clean Si(001)-(2×1), reaction SiCl4(g) → SiCl3* + Cl* (dissociative adsorption; the two halves go to the two atoms of one dimer) at whichever two nearby dimer atoms give the lowest path (bare Si and bare Si), 2.36 nm² slab cell by transition-state theory on RPBE//r²SCAN+rVV10 (remark: r2SCAN+rVV10 missed its lab check on barriers) → log10 of the gas-surface reaction rate in s⁻¹ per free site at a reactant gas pressure of 1 Torr and 400 °C -3.5, log10 of the gas-surface reaction rate in s⁻¹ per free site at a reactant gas pressure of 1 Torr and 600 °C -2.3, log10 of the gas-surface reaction rate in s⁻¹ per free site at a reactant gas pressure of 1 Torr and 800 °C -1.5, log10 of the gas-surface reaction rate in s⁻¹ per free site at a reactant gas pressure of 1 Torr and 1000 °C -0.9